{"compound": "water attack facilitated by NH3(aq) on the SiN_x model cluster Si(NHSiH3)2(NH2)-NHSiH3 with rupture of the Si–N bond", "system": "3 additional explicit H₂O, etchant at 1 mol L⁻¹, associative reaction path", "method": "LC-ωPBE-D3(BJ)/SMD//B3LYP-D4", "remark": "this method missed its lab check", "Gibbs energy of the third intermediate relative to the separated reactants (adduct, 25 °C) [kJ/mol]": 54.8, "Gibbs energy of the fourth intermediate relative to the separated reactants (adduct, 25 °C) [kJ/mol]": 40.4, "Gibbs energy of the fifth transition state relative to the separated reactants (Si-N breaks, 25 °C) [kJ/mol]": 45.7, "Gibbs energy of the product complex relative to the separated reactants (25 °C) [kJ/mol]": -15.5}